Mn₂Fe₃ (100) [C2/m], 3.5 Å film / revPBE (remark: doubtful) / work function: 4.47 eV
InAlAs2 [P-3m1], (10-10) surface, 13.3 Å film / DFT (r2SCAN) / work function: 5.25 eV
NbAlN₂ (112̄0) [P3̄m1], 7.2 Å film / DFT (r2SCAN) / work function: 3.53 eV
Ta [Im-3m], (110) surface, 7.0 Å film / MS2 / work function: 4.87 eV [experiment: work function 4.8 eV (single crystal, (110) face, linear temperature fit extrapolated to 0 K, thermionic emission)]
FeB-type TiSi (100) [Pnma], 9.7 Å film / DFT (PBEsol) / work function: 3.01 eV
LuAl₃ (0001) [P6₃/mmc], 9.2 Å film / r2SCAN+rVV10 / work function: 4.10 eV
Au₅CuSn₆ (101̄0) [P3̄m1], 3.7 Å film / DFT (r2SCAN) / work function: 4.47 eV
TiN, (110) slab, about 8 Å thick, with Zr for the outermost Ti / DFT (PBE) / work function: 3.27 eV
TiAlAs (010) [Fdd2], 11.1 Å film / revPBE / work function: 3.75 eV
Y₂Sc₂AlPN₄ (010) [Imm2], 6.8 Å film / DFT (PBE) / work function: 3.05 eV
Ca3Hg2, (100) film, about 8 Å thick, with Ag for the outermost Hg / DFT (PBEsol) / work function: 2.94 eV
TaGe₂ (0001) [P6₂22], 11.2 Å film / DFT (r2SCAN) / work function: 4.37 eV
L10 NiFe [P4/mmm], (110) surface, 10.5 Å film / DFT (r2SCAN) / work function: 4.58 eV
TaC, (112̄0) slab, about 11 Å thick, with Ge for the outermost C / r2SCAN+SOC / work function: 4.89 eV
Li₂Pt (112̄0) [P6/mmm], 12.5 Å film / DFT (r2SCAN) / work function: 3.52 eV
CoAl₆ (100) [I4/mmm], 4.2 Å film / DFT (PBEsol) / work function: 4.22 eV
CuO (101) [P4₂/mmc], 7.7 Å film / WC / work function: 5.52 eV [experiment: CuO (C2/c): work function 5.34 eV (photoemission)]
ordered Ta₀.₅Nb₀.₅P (010) [Pmm2], 14.9 Å film / DFT (r2SCAN) / work function: 4.69 eV
MoSiC2 [P3m1], (11-20) surface, 6.2 Å film / r2SCAN+rVV10 / work function: 4.65 eV
TaMoS₄, neutral missing Ta atom (VTa) in a sheet, 36-atom cell / DFT (PBEsol) / work function: 5.89 eV
GeSb₂S₄, neutral S on the Sb site (SSb) (site 2 of 2) in a sheet, 28-atom cell / rev-vdW-DF2 (remark: doubtful) / work function: 6.07 eV
HfZrSe₃Te [Pm], two-dimensional (2D) nanosheet, 2 layers / DFT (LDA) / work function: 5.19 eV
In2Bi [P63/mmc], (11-20) surface, 5.5 Å film / DFT (PBE) / work function: 4.21 eV
rutile VO₂ (100) [P4₂/mnm], 4.5 Å film / DFT (PBEsol) / work function: 5.41 eV [experiment: VO2 (P21/c): work function 4.81 eV]